Computed values

r²SCAN molecular dynamics predicts that the recoil ejection of N from the surface of bare cubic TaN(100) (kick 25° from the outward normal at a random open azimuth to the N atom, which has 5 N-Ta bonds to the surface and is outermost, 0.77 nm² cell at 0 K) (remark: not checked against measurements; r2SCAN probably overstates the slab's magnetism) has an outward kinetic energy left to the N once it has escaped (estimated after a recoil of 10.02 eV) of 0.16 eV, an outward kinetic energy left to the N once it has escaped (estimated after a recoil of 10.57 eV) of 0.61 eV and an outward kinetic energy left to the N once it has escaped (estimated after a recoil of 11.8 eV) of 1.69 eV.

r²SCAN molecular dynamics predicts that the recoil ejection of N from the surface of molybdenum (110) (clean starting surface, added nitrogen coverage 14.3 nm⁻²) (momentum imparted along the outward normal to the topmost atom, N, held to the surface by 2 N-Mo bonds, 0.84 nm² surface cell at 0 K) (remark: not checked against measurements) has an outward kinetic energy left to the N once it has escaped (estimated after a recoil of 8.372 eV) of 0.61 eV and an outward kinetic energy left to the N once it has escaped (estimated after a recoil of 9.88 eV) of 2.45 eV.